Computed values

At the GGA-PBEsol level, TiV<sub>5</sub>W<sub>3</sub>Ag (space group P4/nmm) shows a net magnetic moment μ of 0.00 Bohr magnetons per atom.

At the r2SCAN+U+rVV10 level, K<sub>2</sub>ScMo<sub>2</sub>O<sub>8</sub>F (space group P4<sub>2</sub>/m) shows a net magnetic moment μ of 0.00 Bohr magnetons per atom.

According to r²SCAN, NiAl<sub>6</sub>TiO<sub>12</sub> (space group R3) (remark: the magnetic order is undecided) has a net magnetic moment μ of 0.10 Bohr magnetons per atom.

According to r2SCAN+rVV10, Li5MgSbSe2 (space group Imm2) has a net magnetic moment μ of 0.00 Bohr magnetons per atom.

According to r²SCAN, Ta2Co3Ru (space group P63/mmc) has a net magnetic moment μ of 0.00 Bohr magnetons per atom.

At the r2SCAN+rVV10 level, NaMg2AlTe4 (space group P-42m) shows a net magnetic moment μ of 0.00 Bohr magnetons per atom.

According to r²SCAN, NbIrZn2 (space group F-43m) has a net magnetic moment μ of 0.00 Bohr magnetons per atom.

At the r²SCAN level, Al<sub>2</sub>Hf<sub>4</sub>N<sub>3</sub> (space group P-3m1) shows a net magnetic moment μ of 0.00 Bohr magnetons per atom.

At the r²SCAN level, Cu<sub>3</sub>SbS<sub>3</sub> (space group P2<sub>1</sub>2<sub>1</sub>2<sub>1</sub>) shows a net magnetic moment μ of 0.00 Bohr magnetons per atom.

According to r²SCAN, ZnAl<sub>2</sub>SiN<sub>4</sub> (space group Pmn2<sub>1</sub>) has a net magnetic moment μ of 0.00 Bohr magnetons per atom.

According to r²SCAN, Zr<sub>2</sub>N (space group P4/mmm) has a net magnetic moment μ of 0.00 Bohr magnetons per atom.

According to HSE, CuMn<sub>15</sub>Se<sub>15</sub>At (space group Cm) has a net magnetic moment μ of 0.00 Bohr magnetons per atom.

According to r2SCAN+U, Ag<sub>11</sub>V<sub>4</sub>O<sub>16</sub> (space group P1) has a net magnetic moment μ of 0.01 Bohr magnetons per atom.

According to r²SCAN, AlCoF6 (space group Fm-3m, no. 225) has a net magnetic moment μ of 0.00 Bohr magnetons per atom.

At the r2SCAN+rVV10 level, Cs<sub>8</sub>Pb<sub>7</sub>HgBr<sub>24</sub> (space group P-1) shows a net magnetic moment μ of 0.00 Bohr magnetons per atom.

At the DFT-LDA level, La<sub>6</sub>Rh<sub>5</sub> (space group P-31m) shows a net magnetic moment μ of 0.00 Bohr magnetons per atom.